Computed values

When rhombohedral Al3MnHf2 [R-3m, No. 166] is calculated with r2SCAN, the enthalpy of formation is -0.48 eV per atom. We ran r2SCAN+rVV10 on monoclinic Co3AsP [P21/m, No. 11] and found that its volume per atom is 11.9 Å³/atom. When orthorhombic Sn2BaSb2 [Pnma, No. 62] is calculated with r2SCAN+rVV10, the B0 is 37 GPa. When orthorhombic MgB2C2 [Pnnm, No. 58] is calculated with r2SCAN+rVV10, the B0 is 148 GPa.